First-principles data

Formula & System & Functional & Remark & Reactive adsorption energy from the gas (negative if exothermic) [eV] \\
\hline
Br$_2$ adsorbed on H-terminated Si(100)-(2×1) with one H per dimer atom & coverage 0.85 per nm², reacted: split into 2 × Br (on Si), 1 Br-Br bond opened & HSE06-D3//r2SCAN+rVV10 & not checked against measurements; other products may be lower & -2.97 \\
atomic N adsorbed on α-quartz SiO2(0001) with 9.7 geminal silanols per nm² & coverage 0.70 per nm², reacted: NOH (with OH from the surface, on Si) & HSE06-D3//r2SCAN+rVV10 & the same calculation in r2SCAN+rVV10 missed its lab check; other products may be lower & -1.01 \\